Simulation summary

- the reaction PF* → F* + P* on Mo/Si-terminated tetragonal MoSi2(110): optB88-vdW//rev-vdW-DF2 (remark: the same calculation in rev-vdW-DF2 missed its lab check; the saddle is mainly another motion than the bond's breaking) activation energy from the adsorbed reactant 0.15 eV
- adsorbate-free Ir(111), band of the symmetric Mo-F stretch of F bonded to Ir and Mo (mixed with the skeletal bend at Mo bonded to five F and Ir; the higher in wavenumber of 2 such; one mode per cell) at the reacting site after the step MoF6 → MoF5* + F*, 1.0 nm² supercell: r²SCAN+rVV10 (remark: not checked against measurements; the product may have lower forms) IR intensity per cell with the field normal to the surface 2.5 km/mol